r2SCAN+D3(BJ) run on orthorhombic rubidium hydrogen sulfide (RbHS) (space group #63), P = 3 GPa, initial space group Cmcm (remark: without LO-TO splitting) finished: highest phonon wavenumber at q = 0 (without LO–TO splitting) = 2683 1/cm
PBEsol run on rhombohedral InBAl₃N₅ (space group #160) (remark: without LO-TO splitting) finished: highest phonon wavenumber at q = 0 (without LO–TO splitting) = 1104 1/cm
MACE-MPA-0 (machine-learned potential) run on Zr4C2TeSe (space group P-6m2) (remark: without LO-TO splitting) finished: highest phonon wavenumber at q = 0 (without LO–TO splitting) = 440 1/cm
PET-MAD-S 1.6 (machine-learned potential) run on Y2Zn6Sn (space group P-3m1) (remark: without LO-TO splitting) finished: highest phonon wavenumber at q = 0 (without LO–TO splitting) = 208 1/cm